With PET-OMAD-S (machine-learned potential), we obtain for Rb substituting for Cs in Cs2CaF4 (I4/mmm) (1 in 10) a substitution energy of 0.13 eV.
With hybrid DFT (HSE06), we obtain for a K-on-Sr substitution (K_Sr) in Au4 Sn1 Sr1 (F-43m, #216) (1 in 4) (remark: doubtful: it includes the strain energy of another functional's geometry) a substitution energy of 1.86 eV.
With MACE-MPA-0 (machine-learned potential), we obtain for a Sb-on-Bi substitution (Sb_Bi) in Bi1 Nb5 (C2/m, #12) (1 in 4) a substitution energy of -0.94 eV.
Calculations on a Mn-on-W substitution (Mn_W) in ReO3-type tungsten trioxide (1 in 8) with r2SCAN+rVV10 (remark: doubtful: the cell isn't fully relaxed) yield a substitution energy of 5.78 eV.
Calculations on a Se-on-Te substitution (Se_Te) (site 2 of 2) in As2 P1 Te3 Y6 (P-1, #2) (1 in 9) with DFT (PBEsol) yield a substitution energy of -0.74 eV.
Calculations on a Cl-on-F substitution (Cl_F) in Al1 F6 Mn1 Tl1 (P312, #149) (1 in 18) with r2SCAN+rVV10 yield a substitution energy of 2.14 eV.
Calculations on S substituting for As (next to 3 As and 1 Fe) in FeAs4 (C2/m) (1 in 24) with SCAN+rVV10 (remark: doubtful: it includes the strain energy of another functional's geometry) yield a substitution energy of 0.60 eV.
With DFT (PBEsol), we obtain for Al substituting for Ga in Mg5Ga2 (C2/c) (1 in 8) a substitution energy of 0.55 eV.
Calculations on a Ga-on-Mg substitution (Ga_Mg) (site 2 of 2) in Mg2 O6 W1 Zn1 (R3, #146) (1 in 8) with r2SCAN+rVV10 yield a substitution energy of 3.39 eV.
With DFT (r2SCAN), we obtain for a Cl-on-Se substitution (Cl_Se) (site 2 of 2) in Ga1 S3 Se4 Y8 (R-3m, #166) (1 in 8) a substitution energy of 1.00 eV.
Calculations on As substituting for Se in Ge2S3Se (Cm) (1 in 6) with r2SCAN+D3(BJ) yield a substitution energy of 1.42 eV.
Calculations on a Sb-on-As substitution (Sb_As) (site 4 of 4) in As7 Ga6 In1 (Imm2, #44) (1 in 14) with vdW-DF-C09 (remark: doubtful: it includes the strain energy of another functional's geometry) yield a substitution energy of 0.51 eV.
With PET-OMat-S (machine-learned potential), we obtain for Sb substituting for Se (site 2 of 3) in Ba6SSe5 (C2/m) (1 in 20) a substitution energy of 2.92 eV.
With DFT-LDA, we obtain for an O-on-N substitution (O_N) in cubic antiperovskite Ni3ZnN (1 in 8) (remark: doubtful: it includes the strain energy of another functional's geometry) a substitution energy of -0.16 eV.
With DFT (r2SCAN), we obtain for Sc substituting for Ti (site 1 of 3) in HfTi3C2As2 (P3m1) (1 in 12) a substitution energy of 0.17 eV.
With optB88-vdW, we obtain for a Ga-on-Sn substitution (Ga_Sn) (site 2 of 2) in Mg1 Se5 Sn4 (C2/m, #12) (1 in 12) (remark: doubtful: it includes the strain energy of another functional's geometry) a substitution energy of 0.27 eV.
With PET-OMat-S (machine-learned potential), we obtain for I substituting for Te (site 3 of 4) in Hg2Zn3SeTe4 (Cm) (1 in 12) a substitution energy of 0.20 eV.
With r2SCAN+D3(BJ)-ATM, we obtain for Cl substituting for Se (next to 4 Hg) in Hg2ZnSe3 (P3m1) (1 in 12) (remark: doubtful) a substitution energy of -0.05 eV.
Calculations on a Bi-on-Sn substitution (Bi_Sn) in Hf2 Se8 Sn1 Zr1 (P3m1, #156) (1 in 4) with rVV10 yield a substitution energy of 0.86 eV.
With r2SCAN+rVV10, we obtain for a Ga-on-B substitution (Ga_B) in silver tetracyanoborate (P-43m, #215) (1 in 4) a substitution energy of 1.19 eV.
With SG4, we obtain for a Pd-on-Au substitution (Pd_Au) in yuanjiangite (AuSn) (1 in 16) (remark: doubtful: it includes the strain energy of another functional's geometry) a substitution energy of -0.73 eV.
With PET-MAD-S 1.6 (machine-learned potential), we obtain for a Ga-on-Zn substitution (Ga_Zn) in As2 Cu1 O2 Y2 Zn1 (P-4m2, #115) (1 in 4) a substitution energy of -0.11 eV.
With PET-OMAD-S (machine-learned potential), we obtain for a Ga-on-Al substitution (Ga_Al) (next to 8 Al and 6 Mo) in Al3 Mo4 (I4/mmm, #139) (1 in 15) a substitution energy of 0.16 eV.
With MS0, we obtain for a P-on-As substitution (P_As) (9-fold site) in As4 Ca1 Rh6 (P-6m2, #187) (1 in 12) (remark: doubtful: it includes the strain energy of another functional's geometry) a substitution energy of -0.29 eV.